Calculations on Zn_Hg^0 (site 2 of 2) in ordered Hg0.4Zn0.6Se (Cm) (relative to the pure elements, supercell of 30 atoms) with r2SCAN+rVV10 yield a defect formation energy of -1.3 eV.